When Ga–N bond cleavage in GaCl2(H2O)-NHGa(OH)2(H2O) (a cluster model of GaN) by HCl in aqueous solution (3 further explicit waters, etchant at 1 mol/L, its parts already together, a path on which the metal first binds the new group) is calculated with ωB97M-V/SMD//B3LYP-D4 (remark: this method missed its lab check; includes the metal's uptake of water; the metal may hold too few waters; forms with a further bridge, which can be much lower, were left out), the electronic energy of the entrance-channel complex relative to the separated-reactant asymptote is -85.8 kJ/mol, the electronic energy of the first transition state (Ga-Cl bond formation) relative to the separated reactants is -60.6 kJ/mol, the reaction intermediate electronic energy (bond not yet cleaved, incoming non-water group coordinated to the metal, zero at infinitely separated reactants) is -94.5 kJ/mol, the ΔE(TS2, Ga–N cleavage) relative to separated reactants is -30.3 kJ/mol and the electronic energy ΔE of the product complex referenced to the free reactants is -111.3 kJ/mol.
When the reaction Ge(OH)2F-GeH3 + H2O (Ge-Ge cleavage, aqueous, Ge cluster model) (3 further explicit waters, in pure water, associative path) is calculated with ωB97M-V/SMD//B3LYP-D4 (remark: this method missed its lab check), the electronic energy of the entrance-channel complex relative to the separated-reactant asymptote is -34.2 kJ/mol, the TS1 electronic energy relative to infinitely separated reactants (Ge-O bond forming, 2 H transfers) is 11.8 kJ/mol, the electronic energy of adduct IM1 with respect to the separated reactants is 0.3 kJ/mol, the E_elec of the Ge–Ge cleavage transition state TS2 relative to the sum of the isolated reactant energies is 119.0 kJ/mol, the electronic energy of the post-cleavage intermediate Int2 (new ligand on the central atom) relative to the separated-reactant asymptote is 119.9 kJ/mol and the electronic energy of the third transition state (hydrogen transfer) with respect to the separated reactants is 121.8 kJ/mol.
When the aqueous-phase hydrolysis of the Sc-O linkage by water in the ScCl2(H2O)-OSc(OH)2(H2O) cluster representing Sc2O3 (3 further explicit waters, in pure water, hydrolysis) is calculated with ωB97M-V/SMD//B3LYP-D4 (remark: this method missed its lab check; includes the metal's uptake of water; the metal may hold too few waters; forms with a further bridge, which can be much lower, were left out), the electronic energy of the entrance-channel complex relative to the separated-reactant asymptote is -168.9 kJ/mol, the electronic activation energy ΔE‡ for breaking the Sc–O bond, referenced to infinitely separated reactants is -115.3 kJ/mol and the electronic energy ΔE of the product complex referenced to the free reactants is -127.5 kJ/mol.
When Hf–O bond cleavage in Hf(OH)3-OHf(OH)3 (a cluster model of HfO2) by HF in aqueous solution (4 further explicit waters, etchant at 1 mol/L, a path on which the metal first binds the new group) is calculated with ωB97M-V/SMD//B3LYP-D4 (remark: this method missed its lab check; includes the metal's uptake of water; the metal may hold too few waters; forms with a further bridge, which can be much lower, were left out), the electronic energy of the entrance-channel complex relative to the separated-reactant asymptote is -199.3 kJ/mol, the electronic energy of the first transition state (Hf-F bond formation) relative to the separated reactants is -168.8 kJ/mol, the electronic energy of the first intermediate (bond intact, new non-water ligand on the metal) relative to the separated reactants is -247.5 kJ/mol, the ΔE(TS2, 2 H transfers) relative to separated reactants is -177.0 kJ/mol, the electronic energy of the second reaction intermediate referenced to the free reactants (before bond cleavage, metal bearing a new non-water ligand) is -192.5 kJ/mol and the ΔE(TS3, Hf–O cleavage) relative to isolated reactants is -185.3 kJ/mol.
We ran ωB97M-V/SMD//B3LYP-D4 on the breaking of the silicon–silicon bond in Si(SiH3)3-SiH3 (a molecular model of silicon) by the F⁻ anion with the NH4⁺ cation in water (3 further explicit waters, etchant at 1 mol/L, its parts already together, direct path with no adduct) (remark: this method missed its lab check) and found that its electronic energy of the entrance-channel complex relative to the separated-reactant asymptote is -23.5 kJ/mol, its electronic energy of the intermediate (bond cleaved, new group on the center) relative to the separated reactants is 62.7 kJ/mol, its electronic energy of the second transition state (hydrogen transfer) with respect to the isolated reactants is 96.3 kJ/mol and its electronic energy ΔE of the product complex referenced to the free reactants is -51.9 kJ/mol.
When the aqueous cleavage of the Ti-O bond of TiF3-OSi(OH)3 (a cluster model of a silicate of Ti) by H3PO4 (3 further explicit waters, etchant at 1 mol/L, a path on which the metal first binds the new group) is calculated with ωB97M-V/SMD//B3LYP-D4 (remark: this method missed its lab check; includes the metal's uptake of water; the metal may hold too few waters; forms with a further bridge, which can be much lower, were left out), the electronic energy of the entrance-channel complex relative to the separated-reactant asymptote is -117.7 kJ/mol, the electronic energy of the first transition state (Ti-O bond formation) relative to the separated reactants is -81.4 kJ/mol, the electronic energy of the first intermediate (bond intact, new non-water ligand on the metal) relative to the separated reactants is -126.6 kJ/mol, the electronic energy of the second transition state (hydrogen transfer) with respect to the isolated reactants is -101.8 kJ/mol, the electronic energy of the second reaction intermediate referenced to the free reactants (before bond cleavage, metal bearing a new non-water ligand) is -114.5 kJ/mol and the ΔE(TS3, Ti–O cleavage) relative to isolated reactants is -76.4 kJ/mol.
We ran ωB97M-V/SMD//B3LYP-D4 on the aqueous cleavage of the Si-O bond of Si(OSiH3)(OH)F-OSiH3 (a cluster model of SiO2) by H2F3⁻ (3 further explicit waters, etchant at 1 mol/L, associative path) (remark: this method missed its lab check) and found that its electronic energy of the entrance-channel complex relative to the separated-reactant asymptote is -42.9 kJ/mol, its electronic energy of the first transition state (Si-F bond formation) relative to the separated reactants is -49.7 kJ/mol, its electronic energy of adduct IM1 with respect to the separated reactants is -68.7 kJ/mol, its electronic energy of the second transition state (hydrogen transfer) with respect to the isolated reactants is -44.9 kJ/mol, its ΔE_elec of INT2 (adduct) vs. separated reactants is -43.8 kJ/mol and its ΔE(TS3, Si–O cleavage) relative to isolated reactants is -41.3 kJ/mol.
When the Si–N bond-breaking reaction of the SiCN model cluster Si(CH2SiH3)(OH)2-NHSiH3 with HF and HCl in water (3 further explicit waters, etchant at 1 mol/L, its parts already together, associative path) is calculated with ωB97M-V/SMD//B3LYP-D4 (remark: this method missed its lab check), the electronic energy of the entrance-channel complex relative to the separated-reactant asymptote is -73.8 kJ/mol, the electronic energy of the first transition state (Si-F bond formation) relative to the separated reactants is -50.8 kJ/mol, the electronic energy of the adduct intermediate relative to the separated reactants is -103.1 kJ/mol, the ΔE(TS2, Si–N cleavage) relative to separated reactants is -94.5 kJ/mol and the electronic energy ΔE of the product complex referenced to the free reactants is -150.2 kJ/mol.
When Ga–N bond breaking in GaCl2(H2O)-NHGa(OH)2(H2O) (GaN model cluster) by H2O2(aq) with its O–O bond retained (3 further explicit waters, etchant at 1 mol/L, a path on which the metal first binds the new group) is calculated with ωB97M-V/SMD//B3LYP-D4 (remark: this method missed its lab check; includes the metal's uptake of water; the metal may hold too few waters; forms with a further bridge, which can be much lower, were left out), the electronic energy of the entrance-channel complex relative to the separated-reactant asymptote is -62.6 kJ/mol, the ΔE_elec of TS1 (Ga–O formation, H transfer) vs. separated reactants is -41.7 kJ/mol, the reaction intermediate electronic energy (bond not yet cleaved, incoming non-water group coordinated to the metal, zero at infinitely separated reactants) is -62.4 kJ/mol, the ΔE(TS2, Ga–N cleavage) relative to separated reactants is -4.7 kJ/mol and the electronic energy ΔE of the product complex referenced to the free reactants is -76.4 kJ/mol.
We ran ωB97M-V/SMD//B3LYP-D4 on the aqueous cleavage of the Si-O bond of Si(OSiH3)F2-OSiH3 (a cluster model of SiO2) by F⁻ (1 further explicit water, etchant at 1 mol/L, associative path) (remark: this method missed its lab check; with so few waters the separated reactants lie too high, so the etchant seems too reactive) and found that its electronic energy of the entrance-channel complex relative to the separated-reactant asymptote is -27.7 kJ/mol, its electronic energy of the first transition state (Si-F bond formation) relative to the separated reactants is -14.4 kJ/mol, its electronic energy of adduct IM1 with respect to the separated reactants is -107.4 kJ/mol, its ΔE‡_elec (separated reactants → TS2, Si–O bond formation) is -80.9 kJ/mol, its ΔE_elec of INT2 (adduct) vs. separated reactants is -87.5 kJ/mol and its relative electronic energy of TS3 (Si–O scission with H transfer, separated reactants = 0) is -23.0 kJ/mol.
We ran ωB97M-V/SMD//B3LYP-D4 on Al–P bond cleavage in AlCl2(H2O)-PH2 (a cluster model of AlP) by HF in aqueous solution (3 further explicit waters, etchant at 1 mol/L, a path on which the metal first binds the new group) (remark: this method missed its lab check; includes the metal's uptake of water; the metal may hold too few waters) and found that its electronic energy of the entrance-channel complex relative to the separated-reactant asymptote is -51.5 kJ/mol, its electronic energy of the first transition state relative to the separated reactants (3 H transfers) is -46.7 kJ/mol, its electronic energy of the first intermediate relative to the separated reactants (with the bond whole and no new group other than water on the metal) is -137.3 kJ/mol, its ΔE_TS2 vs. isolated reactants, Al-F formation + H transfer is -77.5 kJ/mol, its electronic energy of the second reaction intermediate referenced to the free reactants (before bond cleavage, metal bearing a new non-water ligand) is -164.4 kJ/mol and its ΔE(TS3, Al–P cleavage) relative to isolated reactants is -162.6 kJ/mol.
We ran ωB97M-V/SMD//B3LYP-D4 on In–O bond cleavage in InCl2(H2O)-OIn(OH)2(H2O) (a cluster model of In2O3) by HCl in aqueous solution (3 further explicit waters, etchant at 1 mol/L, its parts already together, a path on which the metal first binds the new group) (remark: this method missed its lab check; includes the metal's uptake of water; the metal may hold too few waters; forms with a further bridge, which can be much lower, were left out) and found that its electronic energy of the entrance-channel complex relative to the separated-reactant asymptote is -162.4 kJ/mol, its electronic energy of the first transition state (In-Cl bond formation) relative to the separated reactants is -152.1 kJ/mol, its reaction intermediate electronic energy (bond not yet cleaved, incoming non-water group coordinated to the metal, zero at infinitely separated reactants) is -172.5 kJ/mol, its ΔE(TS2, In–O cleavage) relative to separated reactants is -124.8 kJ/mol and its electronic energy ΔE of the product complex referenced to the free reactants is -145.1 kJ/mol.
We ran ωB97M-V/SMD//B3LYP-D4 on the aqueous cleavage of the Si-Ge bond of SiH2(GeH3)-GeH3 (a cluster model of SiGe) by HF (4 further explicit waters, etchant at 1 mol/L, associative path) (remark: this method missed its lab check) and found that its electronic energy of the entrance-channel complex relative to the separated-reactant asymptote is -26.2 kJ/mol, its TS1 electronic energy relative to infinitely separated reactants (Si-F bond forming, 2 H transfers) is 27.6 kJ/mol, its electronic energy of adduct IM1 with respect to the separated reactants is 12.5 kJ/mol, its ΔE(TS2, Si–Ge cleavage) relative to separated reactants is 38.2 kJ/mol, its electronic energy of the third transition state (hydrogen transfer) with respect to the separated reactants is 40.8 kJ/mol and its electronic energy ΔE of the product complex referenced to the free reactants is -88.7 kJ/mol.
We ran ωB97M-V/SMD//B3LYP-D4 on aqueous-phase Si–N bond breaking by HF in silicon nitride modeled by the Si(OH)3-NHSiH3 cluster (1 further explicit water, etchant at 1 mol/L, associative path) (remark: this method missed its lab check) and found that its electronic energy of the entrance-channel complex relative to the separated-reactant asymptote is -24.5 kJ/mol, its electronic energy of the first transition state (Si-F bond formation) relative to the separated reactants is -0.3 kJ/mol, its electronic energy of the adduct intermediate relative to the separated reactants is -80.3 kJ/mol, its ΔE(TS2, Si–N cleavage) relative to separated reactants is -62.4 kJ/mol and its electronic energy ΔE of the product complex referenced to the free reactants is -81.1 kJ/mol.
We ran ωB97M-V/SMD//B3LYP-D4 on HF2⁻-mediated Si–O bond scission in aqueous SiF3-OTi(OH)3 (a molecular model of titanium silicate) (3 further explicit waters, etchant at 1 mol/L, associative path) (remark: this method missed its lab check; includes the metal's uptake of water; the metal may hold too few waters; forms with a further bridge, which can be much lower, were left out) and found that its electronic energy of the entrance-channel complex relative to the separated-reactant asymptote is -86.5 kJ/mol, its ΔE_elec of TS1 (Si–F formation, H transfer) vs. separated reactants is -69.5 kJ/mol, its electronic energy of adduct IM1 with respect to the separated reactants is -124.0 kJ/mol, its ΔE‡_elec (separated reactants → TS2, Si–F bond formation) is -91.8 kJ/mol, its ΔE_elec of INT2 (adduct) vs. separated reactants is -155.1 kJ/mol and its ΔE_elec of the third TS (3 H transfers) relative to the isolated reactants is -89.5 kJ/mol.
When the rupture of the Si–N bond of Si(NH2)(OH)2-NH2 (a molecular model of silicon nitride) by the HF2⁻ anion together with the NH4⁺ cation in water (3 further explicit waters, etchant at 1 mol/L, its parts already together, associative path) is calculated with ωB97M-V/SMD//B3LYP-D4 (remark: this method missed its lab check), the electronic energy of the entrance-channel complex relative to the separated-reactant asymptote is -71.2 kJ/mol, the electronic energy of the first transition state (Si-F bond formation) relative to the separated reactants is -53.7 kJ/mol, the electronic energy of the adduct intermediate relative to the separated reactants is -118.4 kJ/mol, the ΔE(TS2, Si–N cleavage) relative to separated reactants is -87.6 kJ/mol and the electronic energy ΔE of the product complex referenced to the free reactants is -114.7 kJ/mol.